DFT results

LiCaP [Pm] by LAK => magnetic moment per atom 0.00 μB/atom
Al3O5 [No. 2] by r2SCAN meta-GGA => theoretical min. direct gap 2.49 eV
Ba2AgAu6 [No. 38] by r2SCAN meta-GGA => average volume per atom 25.5 Å3/atom
BiRu2O5 [No. 123] by r2SCAN+rVV10 => magnetic moment per atom 0.00 μB/atom
B19 WIr [No. 51] by r2SCAN meta-GGA => mass per unit volume 20.99 g/cm3, energy relative to the most stable decomposition products -26 meV/atom, cohesive energy per atom 7.85 eV per atom, DOS at the Fermi level 0.59 per eV per atom
Na2NbSbO6 [No. 146] by r2SCAN meta-GGA => enthalpy of formation -2.22 eV per atom
RuCu3Si3 [No. 11] by r2SCAN meta-GGA (remark: the magnetic order is undecided) => maximum local magnetic moment 0.46 μB, μ0M 0.00 T, abs((N_↑ − N_↓)/(N_↑ + N_↓)) at EF 0.00 %, energy advantage of parallel spin alignment over the best alternative arrangement -2 meV per magnetic atom
K2Ba3Nb2Re2O13 [No. 139], (001) slab by r2SCAN meta-GGA => surface formation energy 0.45 J/m²
CsCN [R3m] by AFQMC on cohesion (with the RPA's size correction) => cohesive energy from auxiliary-field quantum Monte Carlo 4.83 eV per atom, relative correlation contribution to the cohesive energy 37 %
BaTi2O4 [No. 38] by r2SCAN+U => enthalpy of formation -3.16 eV per atom
Zn2Sb2S5 [No. 62], no spin by r2SCAN+rVV10 => average volume per atom 23.7 Å3/atom
Zn2FeScO5 [No. 194] by r2SCAN+U => maximum local magnetic moment 3.78 μB, μ0M 0.00 T, energy advantage of parallel spin alignment over the best alternative arrangement -226 meV per magnetic atom
Sr2Nb2O5 [No. 72] by r2SCAN meta-GGA => average volume per atom 14.2 Å3/atom
LiCaNdF6 [No. 143] by r2SCAN meta-GGA => average volume per atom 12.0 Å3/atom
La6Cr6O17 [C2] by r2SCAN+U => enthalpy of formation -3.12 eV per atom
Bi2RuO5(O2) [No. 2] by r2SCAN+rVV10 => mass per unit volume 7.61 g/cm3, energy relative to the most stable decomposition products 158 meV/atom, cohesive energy per atom 4.13 eV per atom, DOS at the Fermi level 0.09 per eV per atom
Cu3Ga5P2Se6 [No. 217], (110) slab by r2SCAN+rVV10 => surface formation energy 0.65 J/m²
MgMnScO4 [No. 166] by r2SCAN+U => enthalpy of formation -2.97 eV per atom
Al3B7O12N2 [No. 156] by r2SCAN meta-GGA => average volume per atom 8.0 Å3/atom
Mg3Mn2H16 [No. 81] by r2SCAN meta-GGA => average volume per atom 7.3 Å3/atom
NiTeO4 [No. 14] by r2SCAN+U => spin polarisation of the current along its most favourable direction 0.00 %, largest altermagnetic band splitting 0.00 eV, average altermagnetic (AM) splitting of opposite-spin bands 0.000 eV, energy of the lowest non-altermagnetic order relative to the lowest altermagnetic order -4.9 meV per magnetic atom
Ba2CaMoO6 [Fm-3m] by HSE06 hybrid DFT => theoretical bandgap energy 3.46 eV
Cs6Fe9O16 [No. 155] by r2SCAN+U => enthalpy of formation -1.73 eV per atom
LaW2N3 [No. 123] by r2SCAN meta-GGA => magnetic moment per atom 0.00 μB/atom